With HSE06 with spin-orbit coupling where it matters, at 300 K, we obtain for Cd<sub>3</sub>HgS<sub>4</sub> (P-43m) a hole density-of-states effective mass (HSE06) of 1.71 m_0.
With HSE06 with spin-orbit coupling where it matters, at 300 K, we obtain for chalcopyrite GaAgS<sub>2</sub> a hole density-of-states effective mass (HSE06) of 1.13 m_0.
Calculations on AlInCu<sub>2</sub>Te<sub>2</sub>Se<sub>2</sub> (C2) with HSE06 with spin-orbit coupling where it matters, at 300 K yield a hole density-of-states effective mass (HSE06) of 0.40 m_0.
Calculations on CuErPbSe<sub>3</sub> (Pnma) with HSE06 with spin-orbit coupling where it matters, at 300 K (remark: without spin-orbit coupling) yield a hole density-of-states effective mass (HSE06) of 2.00 m_0.
With HSE06 with spin-orbit coupling where it matters, at 300 K, we obtain for CuBaSeF (P4/nmm) a hole density-of-states effective mass (HSE06) of 1.65 m_0.
With HSE06 with spin-orbit coupling where it matters, at 300 K, we obtain for scheelite-type BaWO4 (I41/a) (carriers: holes) a hole density-of-states effective mass (HSE06) of 5.89 m_0.
With HSE06 with spin-orbit coupling where it matters, at 300 K, we obtain for wurtz-kesterite ZnCu<sub>2</sub>SiS<sub>4</sub> a hole density-of-states effective mass (HSE06) of 1.80 m_0.
With HSE06 with spin-orbit coupling where it matters, at 300 K, we obtain for wurtzite InP (P63mc) a hole density-of-states effective mass (HSE06) of 0.65 m_0.
With HSE06 with spin-orbit coupling where it matters, at 300 K, we obtain for In<sub>2</sub>GeTe (I-42d) a hole density-of-states effective mass (HSE06) of 0.30 m_0.
Calculations on CuCd2GaSe4 (I-42m) with HSE06 with spin-orbit coupling where it matters, at 300 K yield a hole density-of-states effective mass (HSE06) of 1.23 m_0.
Calculations on monoclinic ZnAs<sub>2</sub> with HSE06 with spin-orbit coupling where it matters, at 300 K yield a hole density-of-states effective mass (HSE06) of 0.84 m_0.
With HSE06 with spin-orbit coupling where it matters, at 300 K, we obtain for Al<sub>2</sub>Au<sub>2</sub>Te<sub>3</sub>Se (C2) a hole density-of-states effective mass (HSE06) of 0.36 m_0.
With HSE06 with spin-orbit coupling where it matters, at 300 K, we obtain for Ge<sub>2</sub>TeSe (R-3m) a hole density-of-states effective mass (HSE06) of 0.13 m_0.
With HSE06 with spin-orbit coupling where it matters, at 300 K, we obtain for InBiTe (Pnma) a hole density-of-states effective mass (HSE06) of 0.84 m_0.
With HSE06 with spin-orbit coupling where it matters, at 300 K, we obtain for TaHfN<sub>3</sub> (Pnma) a hole density-of-states effective mass (HSE06) of 0.57 m_0.
With HSE06 with spin-orbit coupling where it matters, at 300 K, we obtain for CdCu<sub>2</sub>SiTeSe<sub>3</sub> (Cm) a hole density-of-states effective mass (HSE06) of 0.51 m_0.